{"compound": "IrRhNi2", "space_group": "Pmm2", "method": "r2SCAN meta-GGA", "avg. Bader charge (Ni) [e]": 0.18, "avg. Bader charge (Rh) [e]": -0.08, "avg. Bader charge (Ir) [e]": -0.29}
{"compound": "Ce2N2Se", "space_group": "P-3m1", "method": "r2SCAN meta-GGA", "avg. Bader charge (Ce) [e]": 2.01, "avg. Bader charge (N) [e]": -1.46, "avg. Bader charge (Se) [e]": -1.11}
{"compound": "GaPdHo", "space_group": "Pnma", "method": "r2SCAN meta-GGA", "avg. Bader charge (Ho) [e]": 1.59, "avg. Bader charge (Pd) [e]": -1.34, "avg. Bader charge (Ga) [e]": -0.25}
{"compound": "Ce2Cs2O5", "space_group": "C2/m", "method": "r2SCAN meta-GGA", "avg. Bader charge (Cs) [e]": 0.85, "avg. Bader charge (Ce) [e]": 2.27, "avg. Bader charge (O) [e]": -1.25}
{"compound": "Bi2Ni2Pr", "space_group": "P4/nmm", "method": "r2SCAN meta-GGA", "avg. Bader charge (Pr) [e]": 1.53, "avg. Bader charge (Ni) [e]": -0.41, "avg. Bader charge (Bi) [e]": -0.36}
{"compound": "KCdPuBr6", "space_group": "P-31c", "method": "r2SCAN+U", "avg. Bader charge (K) [e]": 0.87, "avg. Bader charge (Cd) [e]": 1.11, "avg. Bader charge (Pu) [e]": 1.97, "avg. Bader charge (Br) [e]": -0.66}
{"compound": "Ba4SbOTe", "space_group": "Cmcm", "method": "r2SCAN+rVV10", "avg. Bader charge (Ba) [e]": 1.25, "avg. Bader charge (Sb) [e]": -1.98, "avg. Bader charge (O) [e]": -1.48, "avg. Bader charge (Te) [e]": -1.54}
{"compound": "IrNi14Mg", "space_group": "Amm2", "method": "r2SCAN meta-GGA", "avg. Bader charge (Mg) [e]": 1.60, "avg. Bader charge (Ni) [e]": -0.05, "avg. Bader charge (Ir) [e]": -0.93}
{"compound": "robinsonite (Pb4Sb6S13)", "method": "r2SCAN+rVV10", "avg. Bader charge (Pb) [e]": 1.10, "avg. Bader charge (Sb) [e]": 1.25, "avg. Bader charge (S) [e]": -0.91}
{"compound": "Au6CuMg5", "space_group": "Immm", "method": "r2SCAN meta-GGA", "avg. Bader charge (Mg) [e]": 1.62, "avg. Bader charge (Cu) [e]": 0.28, "avg. Bader charge (Au) [e]": -1.40}
{"compound": "CoZrSc", "space_group": "Cm", "method": "r2SCAN meta-GGA", "avg. Bader charge (Sc) [e]": 1.28, "avg. Bader charge (Zr) [e]": 0.61, "avg. Bader charge (Co) [e]": -1.89}
{"compound": "Sc2RhIrGa4", "space_group": "Amm2", "method": "r2SCAN meta-GGA", "avg. Bader charge (Sc) [e]": 1.62, "avg. Bader charge (Rh) [e]": -1.37, "avg. Bader charge (Ir) [e]": -1.75, "avg. Bader charge (Ga) [e]": -0.03}